Computed values

non-crystalline InGaZnO4, O atom (neighbours Ga at 1.89 Å (which has 4 O), Ga at 1.92 Å (4 O), In at 2.20 Å (5 O), Zn at 2.20 Å (5 O); 2.54 Å from the defect) at an O vacancy (charge +2; the missing O was bonded to 3 In and 1 Ga; nearest metals Ga at 2.2 Å, In at 2.2 Å, In at 2.3 Å, In at 2.6 Å and Ga at 3.4 Å) by LAK on r2SCAN geometries (remark: such values missed their lab check; a learned potential made the glass) => ¹⁷O quadrupole coupling C_Q (eQV_zz/h) 1.76 MHz, electric field gradient asymmetry parameter 0.57